First-principles data

[HSE06 + one-dimensional multiphonon theory] 4H-SiC, complex formed by F substituting for C and a vacancy on the C sublattice (F_C–V_C), both on k sites of C, spin moment 0 μB in charge state +3 and 1 μB in charge state +2, metastable in charge state +3 (remark: from an extrapolated curve; other routes probably dominate; such values missed their lab check badly, and real capture can be far faster): electron capture cross-section σ_n at room temperature via direct multiphonon emission, defect charge q = +3 before capture = 5.5e-22 cm², electron capture cross-section σ_n at 150 K via direct multiphonon emission, defect charge q = +3 before capture = 1.5e-22 cm², electron capture cross-section σ_n at 450 K via direct multiphonon emission, defect charge q = +3 before capture = 3.7e-21 cm², nonradiative electron capture coefficient at room temperature, direct multiphonon emission, for a center initially in charge state +3 = 1.1e-14 cm³/s, thermal activation energy of σ_n near 300 K, electron capture at q = +3 = 0.09 eV
[LAK on r2SCAN geometries] amorphous phase of In-Ga-Zn-O with 2:1:3 cation stoichiometry, O atom (bonded to 1 In and 3 Zn; 2.16 Å from the defect) at an O vacancy with one H 2.6 Å away (charge -1; as H on metal; the missing O was bonded to 3 In and 1 Zn; the metals nearest to the vacant site are In at 1.8 Å, Zn at 2.3 Å, In at 2.3 Å, In at 2.6 Å and Zn at 2.8 Å) (remark: such values missed their lab check; a learned potential made the glass; it may ionize in a larger cell; metals trap two of the electrons, and in HSE06 such forms are almost never as stable as charge +1): ¹⁷O quadrupolar coupling constant C_Q = 1.60 MHz
[HSE06 (partly with r2SCAN force constants) + T-matrix and Boltzmann transport] β-Si3N4, K substituting for Si (K_Si), K relaxed into a vacancy–K_i-like complex with q = -3, phonon–electron scattering omitted, directional avg. (remark: the same calculation in r2SCAN missed its lab check on dopants that give free carriers; the defect's scattering is probably a little low; this method makes the pure crystal's conductivity far too high; a defect's relative effect may be much too large; rough, as a distortion around the defect is nearly unstable): defect concentration giving Δκ_L/κ_L,0 = −10% at room temperature = 3.8e+18 cm^-3, defect concentration giving Δκ_L/κ_L,0 = −50% at room temperature = 4.9e+19 cm^-3
[r²SCAN] TiRu (Pm-3m), Na diffusion by exchange with a vacancy, substituting for Ti, as a complex with a vacant Ti site (remark: this method missed its lab check; may not be converged with the cell's size; an upper bound): Q at fixed vacancy concentration = 2.85 eV
[HISS] O_i near the a-Al2O3/a-SiO2 interface, z = 0.1 Å into a-SiO2 (z = 0 at interface 2), bonding neighbors: q = +1, 1 Al + 1 O, and q = -2, 3 Al (remark: one site in one model; not converged with the cell's size; the same calculation in HSE06 missed its lab check): Hubbard U of the defect level, U_eff, with q = 0 as the middle charge state = 0.73 eV
[PW6B95-D3(BJ)//ωB97X-D3(BJ)] metathesis reaction MoO2Br2 + GeH4 → MoH(O)2Br + GeH3Br in the gas phase (remark: not checked against measurements): ΔH_rxn at 298 K = 62.6 kJ mol⁻¹
[rev-vdW-DF2] substitutional Nb on the Se site in freestanding 2H-MoSe2 monolayer (remark: not checked against measurements): formation energy of the neutral defect with bcc Nb and solid Se as references = 4.05 eV
[optB88-vdW//rev-vdW-DF2] HCOOH* → COOH* + H* on Ru(0001) precovered with 1.3 dmbd nm⁻², 1.59 nm² cell, dmbd: 2,3-dimethylbutadiene (remark: the same calculation in rev-vdW-DF2 missed its lab check on clean surfaces' barriers): activation energy from the adsorbed reactant = 0.30 eV, reverse barrier height, E_b,rev, from products at infinite separation on the surface = 1.14 eV
[r2SCAN-D4/SMD//B3LYP-D4] H3O⁺-mediated In–N bond hydrolysis in InF2(H2O)–NHIn(OH)2(H2O) (InN cluster model) in aqueous solution, reactants plus 3 explicit H2O, etchant conc. 1 M, hydrolysis route (remark: this method missed its lab check; the change with temperature is unreliable; the metal has fewer neighbors than in many solids, so may react far more easily than its film; the metal may hold too few waters; ωB97M-V's barriers on metals are below measured ones; forms with a further bridge, which can be much lower, were left out): lg(k/s⁻¹) per bond from Eyring theory at 80 °C and c(etchant) = 1 mol/L = 2.2, lg(k/s⁻¹) per bond from Eyring theory at 160 °C and c(etchant) = 1 mol/L = 4.3
[r2SCAN-D4/SMD//B3LYP-D4] Si-Si bond of the SiGe cluster model Si(OH)3-Si(GeH3)3 undergoing oxidation by HO2⁻ in aqueous solution, multistep oxidation in 1 M etchant with 3 extra explicit solvent waters (remark: this method missed its lab check): free energy of the pre-reaction complex with respect to the isolated reactants at 25 °C = -23.9 kJ mol⁻¹, G_rel of the 1st TS (forming Si–O bond, 25 °C, zero at separated reactants) = 20.3 kJ mol⁻¹, G(adduct intermediate) − G(separated reactants) at 25 °C = -3.6 kJ mol⁻¹, G_rel of TS2 (Si–O formation, Si–Si and O–O scission, 2 × H transfer, 25 °C, zero at isolated reactants) = -12.7 kJ mol⁻¹, relative Gibbs energy of the post-reaction complex (25 °C, separated reactants as zero) = -520.8 kJ mol⁻¹
[PBE0-D3(BJ)/SMD//B3LYP-D4] In–O bond cleavage in In(OH)2(H2O)-OIn(OH)2(H2O) (a cluster model of In2O3) by HF together with H3O⁺ in aqueous solution, 3 additional explicit water molecules, 1 M preassociated etchant, incoming ligand binds to the metal first (remark: this method missed its lab check; a structure keeps a stray imaginary mode; includes the metal's uptake of water; the metal may hold too few waters; forms with a further bridge, which can be much lower, were left out): Gibbs energy change at 25 °C from the separated reactants to the first intermediate (bond uncleaved, metal bearing a new group other than water) = -123.5 kJ mol⁻¹
[RPBE//rev-vdW-DF2] reaction Co(acac)3* → Co(CH3C(O)CHC(CH2)O)(acac)2* + H* on Si-terminated CoSi2(111) precovered with 4.0 I per nm², 1.49 nm² cell, acac: acetylacetonate: TS energy vs. gas-phase reactant = 2.47 eV
[HSE] beta-Ga2O3 (C2/m), Ca on Ga's site next to Hf on Ga's site, charge +1, spin 1/2, on the Ga site with 6 O at a mean 2.00 Å and the Ga site with 6 O at a mean 2.00 Å, about C1 symmetry, nucleus: Ga with 6 O at 1.94 to 2.08 Å, 4.35 Å from the atom with the most spin: ⁶⁹Ga nuclear quadrupole coupling eQV_zz/h = 12.0 MHz, electric field gradient asymmetry parameter = 0.27, net unpaired spin inside the atomic Voronoi polyhedron = 0.000 electrons, integrated d spin density inside the atomic PAW sphere = 0.001 electrons
[r2SCAN+rVV10] initially bare cubic TaN(100), after adsorbing 20.8 F per nm², removal of one surface atom as TaF5(g), 0.77 nm² cell (remark: not checked against measurements; a rebuilt layer, which a real surface needn't reach; an upper bound; r2SCAN+rVV10's magnetism here may be an artefact; the slab may be too thin; the starting surface has a lower form): energy required for removal at the least strongly held site found, any ligands being taken from the surface = 3.65 eV
[transition-state theory with Eckart tunneling on ωB97M-V//ωB97X-D3(BJ)] BHCl2 + H2 → BH2Cl + HCl (gas-phase protonolysis) (remark: this method missed its lab check on rates): log10 k at 100 °C (high-pressure limit, k in cm³ molecule⁻¹ s⁻¹) = -31.9, log10 k at 200 °C (high-pressure limit, k in cm³ molecule⁻¹ s⁻¹) = -27.6, log10 k at 300 °C (high-pressure limit, k in cm³ molecule⁻¹ s⁻¹) = -24.8, log10 k at 400 °C (high-pressure limit, k in cm³ molecule⁻¹ s⁻¹) = -22.8
[RPBE] Cl diffusion along the Σ11 (113)[1-10] symmetric tilt grain boundary in fcc Au (remark: the same calculation in r2SCAN missed its lab check): solute segregation energy from the preferred site in bulk gold (negative for binding) = -0.33 eV
[HSE06-D3(BJ)//r2SCAN+rVV10] β-ZrF4(100) with one added ZrF4 unit, reaction Zr* + DME(g) → Zr(DME)* (DME = 1,2-dimethoxyethane) at the added Zr atom (originally bonded to 6 F), 1.54 nm² cell (remark: not checked against measurements): ΔE_rxn for the ligand-uptake step = -2.12 eV
[rev-vdW-DF2] pristine Mo(110) slab, band of the symmetric C-H stretch of CH3 bonded to three Mo (one mode per cell) at the reacting site after the step NMe2* → NMe* + CH3* (earlier: NMe2 is adsorbed alone), computational cell 1.1 nm² in area (remark: not checked against measurements; the product may have lower forms): out-of-plane IR intensity per cell = 0.5 km/mol
[r²SCAN] θ-Al2O3, complex formed by Hf substituting for Al and N substituting for O (Hf_Al–N_O), most stable geometry for each charge state (remark: the supercell may bias an open shell's anisotropy; not checked against measurements): lowest principal value of the force dipole tensor at defect charge q = -1, Fermi level at the top of the valence band (positive when it dilates the crystal) = 13.1 eV, elastic dipole tensor, middle principal component, q = -1, E_F at VBM, positive if the defect expands the lattice = 19.6 eV, maximum principal elastic dipole, charge -1, E_F − E_VBM = 0 (positive for expansion) = 20.7 eV
[HSE06-D3(BJ)//r2SCAN+rVV10] Si(111) with every top Si atom bearing a single F, etch step (*Si)3SiF + NF3(g) → (*Si)2SiF2 + *Si(NF2) (NF3 breaking the Si-Si back bond), periodic surface cell, 1.15 nm² in area (remark: r2SCAN+rVV10 missed its lab check on barriers; a lower path may exist; a structure isn't fully relaxed; the path was followed in a higher electronic state; the saddle covers only part of the step): transition-state energy relative to the separated reactants = 0.96 eV
[PBEsol ΔSCF on r2SCAN+rVV10 geometries] surface-hydroxylated m-ZrO2(-111) (4.5 OH_br/nm²), surface O atom (bonded to H and Zr, and to Hf of the adsorbate; 0.4 Å above the adsorbate-free surface's top heavy atom) beside intact adsorbed HfCp(NMe2)3, at a coverage of 0.75/nm² (remark: its lab check passed, but had no case like this; partly dissociated, with a bond stretched by over 18%; at best metastable, as a reacted form is lower; a bond of the surface opens): O 1s binding energy (referenced to the vacuum level of the adsorbate-free surface, calibrated to one measured line) = 536.03 eV, ΔBE(O 1s) vs. the substrate peak = 1.20 eV
[PBEsol ΔSCF on r2SCAN+rVV10 geometries] hydroxylated rutile SnO2(110), with 4.7 terminal OH and 4.7 bridging OH per nm², C atom (in C2H6In; bonded to 3 H and In; one of 2 alike) of the adsorbed product of the step O-H* + InMe3 → O-InMe2* + CH4, coverage 0.78 per nm² (remark: its lab check passed, but had no case like this; the product may have lower forms): C 1s binding energy (referenced to the vacuum level of the adsorbate-free surface, calibrated to one measured line) = 288.81 eV
[r2SCAN+rVV10//rev-vdW-DF2] HCO(ads) → CH(ads) + O(ads) on HfN(100) with mixed Hf/N termination (remark: not checked against measurements): energy change of the surface reaction, each species adsorbed on its own = -0.22 eV
[HISS] interstitial H near the interface of amorphous Al2O3 on monolayer MoS2, 6.5 Å into the amorphous Al2O3 from interface 1, bonded to 1 O at charge +1, bonded to 2 Al at charge -1, Fermi level at the VBM of monolayer MoS2, against H2 molecules (remark: one site in one model; not checked against measurements): E_form(q = +1) = -2.08 eV